Computed values

surface step Si₃H₈* → SiH₃SiH₂* + SiH₃* on Si-terminated tetragonal MoSi₂(112) with a preadsorbed F coverage of 14.5 nm⁻², 1.24 nm² surface supercell; r2SCAN+rVV10//rev-vdW-DF2 (remark: the same calculation in rev-vdW-DF2 missed its lab check on clean surfaces' barriers; the layer has a lower arrangement that the search missed; the surface itself rearranges; counts from the reactant's rearranged layer; may include a further rebuilding of the surface; no saddle, and the path may rise further); apparent barrier along the proposed path, referenced to the gas-phase reactant: 2.19 eV
ScAl (space group Pm-3m), Be migration by the vacancy mechanism, on Sc's site, paired with a vacancy of Sc; RPBE on r2SCAN geometries (remark: the same calculation in r2SCAN missed its lab check; the whole cell distorts, so it may depend on the cell's size; may not be converged with the cell's size; an upper bound); activation energy of diffusion at a fixed vacancy concentration: 1.27 eV
gas-phase reaction AlCp3 → AlCp2 + Cp; a collision-limit estimate on ωB97M-V//PBE0-D3(BJ) (remark: not checked against measurements); log10 of the upper-bound first-order rate constant (s⁻¹) in the high-pressure limit at 200 °C: -9.4; log10 of the upper-bound first-order rate constant (s⁻¹) in the high-pressure limit at 300 °C: -4.2; log10 of the upper-bound first-order rate constant (s⁻¹) in the high-pressure limit at 400 °C: -0.5
Si dangling bond (backed by two N and one O) with added O near the interface of Si2N2O on Si(001), at a depth of 3.4 Å in amorphous Si₂N₂O from interface 2; HISS (remark: one site in one model; the site was built around H, so may be tight; a lower structure may be missing; the passivant also bonds to other atoms; not checked against measurements); binding energy Eb referenced to an isolated O atom, positive for a bound state, with the defect charge unchanged at -1: 8.11 eV; binding energy Eb with respect to a free O atom (EF at the Si VBM, Eb > 0 if bound): 4.26 eV; dissociation energy to release a free O atom with the Fermi level at midgap of Si (positive if bound): 5.66 eV; oxygen binding energy referenced to the free atom for a Fermi level at the silicon conduction band edge (positive when bound): 7.07 eV
monoclinic zirconium dioxide, C(O)–Ta(Zr) complex, charge 0, spin 1/2, on the O site with 4 Zr at a mean 2.21 Å, about C1 symmetry, nucleus: Zr with 6 O at 2.04 to 2.29 Å and 1 C at 2.35 Å, 2.35 Å from the atom with the most spin; PBEsol on HSE06 geometries (remark: not checked against measurements; this charge is never the stable one); ⁹¹Zr quadrupole coupling constant CQ: -19.9 MHz
adsorbed WOF₄ on tetragonal WSi₂(112) (Si termination, 14.5 F/nm² preadsorbed), 1.24 nm² surface supercell; rev-vdW-DF2 (remark: the surface itself rearranges; the layer has a lower arrangement that the search missed; may include a further rebuilding of the surface); net Bader charge of the adsorbate: -0.01 e; adsorption-induced work function shift Δφ: -0.07 eV; highest unscaled harmonic adsorbate frequency ω_max: 1039 1/cm
a-In–Ga–Zn–O with cation ratio In:Ga:Zn = 1:2:1, O atom (bonded to 1 In, 2 Ga and 1 Zn; 3.21 Å from the defect) at interstitial H (charge -1; as a hydroxyl; nearest metals Ga at 2.4 Å, Zn at 2.6 Å, In at 3.0 Å, Ga at 3.1 Å and Ga at 3.5 Å); HSE06 on r2SCAN geometries (remark: such values missed their lab check; a learned potential made the glass; it may ionize in a larger cell; metals trap two of the electrons, and in HSE06 such forms are almost never as stable as charge +1); C_Q(¹⁷O): 4.56 MHz
bare Ru(0001), band of the antisymmetric deformation of CH3 bonded to O (2 modes per cell) at the reacting site before the step OMe* + H* → MeOH (earlier: MeOH dissociates at a bond to H), 1.0 nm² cell; DFT-PBEsol (remark: not checked against measurements); absolute IR intensity A per cell (E-field perpendicular to the surface): 0.0 km/mol
the aqueous equilibrium [Sc(C4H5O6)(H2O)6]²⁺ ⇌ [Sc(C4H4O6)(H2O)4]⁺ + 2 H2O + H⁺, ligand, in any protonation state: L-tartrate; PBE0-D3(BJ)/SMD//B3LYP-D4 with 12 explicit outer waters (remark: the same calculation in ωB97M-V/SMD missed its lab check; the method's mean absolute error on like measurements is 2.2 log units); ionisation constant pKa at 25 °C: -4.1
Te-substituted In₂O₃ (Ia-3, 3.12% of In atoms replaced, dopant density 9.5×10²⁰ cm⁻³), periodically repeated neutral dopants, site with 6 O neighbors and point symmetry 3, r2SCAN lattice constants of the pristine host, no SOC; LAK on r2SCAN geometries (remark: not checked against measurements; another form is close in energy, and other methods may prefer it); EV(doped) − EV(undoped) with the host cores aligned: -0.042 eV; Bloch character retained by the valence band edge: 92 %; fraction of the valence band edge state on tellurium: 0.2 %; ΔE_CBM (doped minus undoped, host cores aligned): 0.390 eV; spectral weight PKm(k) of the conduction band edge state: 65 %; tellurium character of the conduction band edge: 8.7 %
zinc blende aluminum arsenide, Fᵢ, defect charge -1, carrier-phonon scattering not included; HSE06 (partly with r2SCAN force constants) + T-matrix and Boltzmann transport (remark: the same calculation in r2SCAN missed its lab check on dopants that give free carriers; the defect's scattering is probably a little low); concentration of defects at which the phonon thermal conductivity at 300 K falls by 10%: 5.1e+18 cm⁻³; concentration of defects at which the phonon thermal conductivity at 300 K falls by 50%: 7.2e+19 cm⁻³
pristine CoSi₂(111) slab with Si-Co-Si trilayer termination after Br adsorption at 16.4 per nm², removal of one surface atom as CoBr3(g), surface unit cell of 1.10 nm²; r2SCAN+rVV10 (remark: not checked against measurements; a rebuilt layer, which a real surface needn't reach; an upper bound; r2SCAN+rVV10's magnetism here may be an artefact); E_removal (easiest site found, any ligands from the surface): 5.12 eV
amorphous Ga-Zn oxide (Ga:Zn = 5:1), O atom (bonded to 2 Ga and 1 Zn; 2.70 Å from the defect) at interstitial H (charge -1; as H on metal; nearest metals Ga at 1.5 Å, Zn at 2.0 Å, Ga at 3.0 Å, Ga at 3.3 Å and Ga at 3.3 Å); DFT-r2SCAN (remark: not checked against measurements; a learned potential made the glass; usually not the lowest form at this charge; includes a lasting rearrangement of the glass; without the cell's charged background, about 0.2 eV higher per unit of positive charge; with the core hole its sign may differ); initial-state oxygen 1s core-electron binding energy minus its mean value in the film without defects: -0.21 eV; O 1s binding energy shift in the initial-state approximation, relative to the same atom without the defect: -0.13 eV
the reaction cyclo[CH2CH2CHCHCH]* → CpH* + H* on Si-terminated ZrSi2(021) (axes c < a < b); RPBE//rev-vdW-DF2 (remark: not checked against measurements); ΔrE for separately adsorbed species: 0.08 eV
α-gallium nitride, Li(Ga)–Hᵢ complex, charge +1, spin 1, about Cs symmetry, nucleus: Ga with 4 N at 1.93 to 1.95 Å, 1.95 Å from the atom with the most spin, mean of 2 alike, the higher in isotropic coupling's size of 2 such; PBEsol on HSE06 geometries (remark: the isotropic part lacks core polarization); ⁶⁹Ga isotropic hyperfine coupling: -36.0 MHz; b(⁶⁹Ga) (axial hf term, A∥ = a + 2b): 1.14 MHz
the gas-phase ligand exchange Ru(CH3)F4 + Al(CH3)3 → Ru(CH3)2F3 + Al(CH3)2F; PBE0-D3(BJ)//ωB97X-D3(BJ) (remark: not checked against measurements); H(products) − H(reactants) at 298 K: -136.5 kJ mol⁻¹
non-crystalline SiO₂ carrying 4.1 OH per nm² of surface, surface O atom (bonded to Si, and to Si of the adsorbate; 0.5 Å below the adsorbate-free surface's top heavy atom; one of 3 alike) beside the adsorbed product of the step O-H* + (O)2Si(OEt)2* → (O)3Si(OEt)* + EtOH (earlier: Si(OEt)4 binds at O-H and loses OEt as EtOH, then the grafted group loses OEt as EtOH to another O-H), adsorbed at an areal density of 0.69/nm²; r2SCAN on r2SCAN+rVV10 geometries (remark: one small patch, and a learned potential made the glass; the surface is metastable, as it has a lower form; the product may have lower forms); ground-state partial charge on O from Bader analysis: -1.60 e; O Bader charge (core-hole state, incl. hole charge): -0.89 e; highest minus lowest initial-state O 1s core-level shift (CLS) among like atoms: 0.06 eV
cubic Y2O3 (space group Ia-3), Bi on Y's site, on the Y site with 6 O neighbours at a mean 2.28 Å, net spin 0 μB at charge +2 and 1 μB at charge +1; DD-r2SCAN (remark: one charge is never the lowest (negative U); such values missed their lab check); Eem for electron capture at q = +2 (vertical, if radiative): 2.65 eV; vertical optical ionization energy, electron to the conduction band, initial charge state +1: 5.53 eV
Si-Si bond cleavage in Si(SiH₃)F₂-SiH₃ (a cluster model of silicon) by OH⁻ in aqueous solution, etchant 1 mol dm⁻³, 1 additional explicit solvent water, associative mechanism; LC-ωPBE-D3(BJ)/SMD//B3LYP-D4 (remark: this method missed its lab check; with so few waters the separated reactants lie too high, so the etchant seems too reactive); Gibbs energy change ΔG for forming the prereaction complex from the separated reactants at 25 °C: 30.5 kJ mol⁻¹; Gibbs energy of the addition intermediate at 25 °C measured from the isolated reactants: -83.1 kJ mol⁻¹; ΔG(TS2) vs. separated reactants (Si-Si breaks, H transfer, 25 °C): -27.3 kJ mol⁻¹; Gibbs free energy change from the separated reactants to the product complex at 25 °C: -182.5 kJ mol⁻¹
reaction CH4* → CH3* + H* on Si-terminated C54-TiSi2(111) precovered with 10.3 CH3 per nm², 1.36 nm² surface supercell; RPBE//rev-vdW-DF2 (remark: the surface itself rearranges; the layer rearranges into a lower form than its reference; the layer has a lower arrangement that the search missed; the barrier may be too high, as the path starts above the reactants' lowest state; counts from the reactant's rearranged layer; the top may be too high, as its layer is in a higher form than the reactant's; may include a further rebuilding of the surface); energy barrier for the surface reaction from the adsorbed initial state: 3.91 eV
α-Al2O3 (space group R-3c), Ca on Al's site next to F on O's site, charge -1, spin 1/2, about C1 symmetry, nucleus: Ca with 5 O at 2.08 to 2.36 Å and 1 F at 2.09 Å, part of the defect, 3.23 Å from the atom with the most spin; PBEsol on HSE06 geometries (remark: this charge is never the stable one; the isotropic part lacks core polarization); a_iso for calcium-43: -44.6 MHz; anisotropic ⁴³Ca hyperfine constant b (A∥ = a + 2b): -3.53 MHz
adsorbate-free Cu(111), band of the antisymmetric Mo-C stretch of C bonded to Mo and O (3 modes per cell) at the reacting site after the step Mo(CO)6 → Mo(CO)5* + CO*, 0.9 nm² supercell; rev-vdW-DF2 (remark: the product may have lower forms); mean length of the bonds involved in the stretch: 2.063 Å
solid In2(C6H12NO)2(Me)4 (C6H12NO has SMILES CC([O-])=NC(C)(C)C), molecular crystal, space group P-1, hypothetical packing copied from the Al analogue; r2SCAN+rVV10//rev-vdW-DF2 (remark: the same calculation in rev-vdW-DF2 missed its lab check on differences between like compounds; melting and decomposition are ignored); log10 vapour pressure (Pa) at 75 °C: 0.7
interstitial Cu near the interface of HfO2/SiO2 on Si(001) (model 2), 2.4 Å into the amorphous SiO2 from interface 3, the second interface of SiO2 with HfO2, bonded to 2 O at charge +1, Fermi level at the VBM of Si, against fcc Cu; DFT-HSE06 (remark: one site in one model; a hybrid's energy for a metal is a doubtful reference; not checked against measurements); formation energy for a defect charge of +1: 1.20 eV